First-principles data

1. AgPd6Hf in P4/mmm, Pt_Pd defect (next to 4 Ag and 8 Pd), 1-in-24 replacement: PBEsol energy of substitution 0.00 eV
2. InY4S2 in P21/m: r2SCAN unit-cell edge length a 3.956 angstrom, length of lattice vector b 13.53 angstrom, length of lattice vector c 6.869 angstrom
3. RhPt2In4 in C2/m: HSE06 D(E) averaged from about 0.4 eV below to about 0.4 eV above EF 0.347 states/eV per atom
4. BaBiS2F in P4/nmm, (100) surface, 6.3 Å film: r2SCAN γ_surf 0.67 J m-2
5. PtCo4Mo in F-43m, V_Pt^0 defect, 24 atoms per supercell: r2SCAN (remark: doubtful) D(E) averaged from about 0.4 eV below to about 0.4 eV above EF 1.008 states/eV per atom, DOS spin polarization near EF -42.15 %, net spin magnetization integrated over the cell 23.98 μB, largest single-site spin moment (m_max) 1.799 μB
6. In6As5Sb in C2, Pb_In defect (next to 4 As), 1-in-24 replacement: MACE-MPA-0 (machine-learned potential) energy of substitution 0.87 eV
7. Mo3TiSi2C6 in P3m1, B_C defect (site 5 of 6), 1-in-24 replacement: r2SCAN+SOC (remark: doubtful: the cells may differ in a second way, such as a distortion that only some of them made, so their differences needn't come from the stated change) energy of substitution 0.57 eV
8. Zn3NiZr2 in P63/mmc: PBEsol min. optical phonon freq. at Γ (imag. as negative) 83.36 cm-1
9. Mg4SnGeO8 in Cm: MACE-MPA-0 (machine-learned potential) (remark: doubtful: the cell and its end members may not have kept one structure) alloy formation enthalpy from the Cmc21 parent compounds Mg2GeO4 and Mg2SnO4 8.312 meV atom⁻¹
10. Cu4PdY5 (101) surface in P4/mmm, 10.1 Å thick film: HSE06 theoretical E_gap 0.00 eV
11. Sn4S5SeTe2 in Pm, Br_S defect (site 5 of 5), 1-in-10 replacement: rVV10 energy of substitution -0.46 eV
12. CaOBr, Se_Br defect in a sheet, 1-in-8 replacement: HISS (remark: doubtful) CBM depth below vacuum 5.95 eV
13. AlMn2Si (110) surface in P4/mmm, 8.1 Å thick film: HSE06 (remark: doubtful: it includes the strain energy of another functional's geometry) γ_surf -0.60 J m-2
14. ruthenium oxide in Pa-3, Ag_Ru defect, 1-in-8 replacement: HSE06 D(E) averaged from about 0.4 eV below to about 0.4 eV above EF 0.323 states/eV per atom
15. silver gallium diselenide in Pna21: PBEsol hole effective mass (harmonic mean over directions) 0.130 m_e
16. Au4In3Sn3Sb2 in Cm, neutral Au vacancy (next to 5 In and 3 Sb), 36-atom cell: PBEsol average outward relaxation of the first-neighbor shell around the defect -0.149 angstrom, maximum change in position of a host atom 0.208 angstrom
17. Zn3BaP3 in Pm-3n, Cd_Zn defect, 1-in-12 replacement: r2SCAN D(E) averaged from about 0.4 eV below to about 0.4 eV above EF 0.180 states/eV per atom
18. Ag2CdSiSeTe3 in Cm: PBEsol average volume per atom 29.0 A^3/atom
19. Mo5V (100) surface in Cmmm, 8.8 Å thick film: LDA work function Φ 4.48 eV
20. Ru2ScLiO6 in Pmc21: N12 (remark: doubtful: it includes the strain energy of another functional's geometry) formation energy -1.68 eV/atom
21. Co3Fe (11-20) surface in R-3m, 3.7 Å thick film: r2SCAN net spin moment 2.20 μB/atom
22. ZnCr2Te4 in Fd-3m: PBEsol+DMFT maximum PM-phase persistent d-shell moment 3.403 μB, largest unscreened (instantaneous) d-shell local moment 3.607 μB
23. CoI3 in C2/m, sheet, 2 layers: r2SCAN+rVV10 (remark: doubtful) electron effective mass 4.95 m_e
24. NiFe7 in R-3m, V_Fe^0 defect (site 3 of 4), 32 atoms per supercell: r2SCAN D(E) averaged from about 0.4 eV below to about 0.4 eV above EF 0.588 states/eV per atom, DOS spin polarization near EF -56.08 %, net spin magnetization integrated over the cell 76.69 μB, largest single-site spin moment (m_max) 2.997 μB
25. Li2SnS2O in P1: MACE-MPA-0+D3(BJ) (machine-learned potential) G_VRH 17.31 GPa, Young's modulus E in the Hill approximation 45.72 GPa, largest normal-mode wavenumber at the simulation cell's Brillouin-zone center 617.1 cm-1, alloy formation enthalpy from the Cmc21 parent compounds Li2SnO3 and Li2SnS3 37.89 meV atom⁻¹, Poisson's ratio (Hill) 0.321, polycrystalline longitudinal sound velocity 4.457 km/s
26. D019 Ir3W in P63/mmc, Fe_W defect, 1-in-6 replacement: LDA D(E) averaged from about 0.4 eV below to about 0.4 eV above EF 0.579 states/eV per atom, DOS spin polarization near EF 2.66 %, net spin magnetization integrated over the cell 4.179 μB, largest single-site spin moment (m_max) 3.018 μB
27. NiBa3N2O in P4/mmm: PBEsol (remark: doubtful: the moment doesn't fit the electron count, so bands are partly filled on this k-mesh) D(E) averaged from about 0.4 eV below to about 0.4 eV above EF 0.325 states/eV per atom, DOS spin polarization near EF 1.99 %, largest single-site spin moment (m_max) 0.868 μB
28. Zn3PdBa4 in Pmm2, Hg_Zn defect (site 3 of 3), 1-in-12 replacement: PET-OMat-S (machine-learned potential) energy of substitution -0.57 eV
29. Y2Zr2N3 in C2/m: PET-OMat-S (machine-learned potential) compression modulus 142 GPa
30. Mn12Ge5 in R32, V_Mn^0 defect (9-fold site), 34-atom supercell, Mn-rich conditions: PBEsol (remark: doubtful) energy of formation 0.50 eV
31. PdPtTi in Pnma, Zr_Ti defect, 1-in-8 replacement: HSE06 D(E) averaged from about 0.4 eV below to about 0.4 eV above EF 0.420 states/eV per atom
32. ZnRhSb in F-43m, Bi_Sb defect, 1-in-8 replacement: r2SCAN D(E) averaged from about 0.4 eV below to about 0.4 eV above EF 0.520 states/eV per atom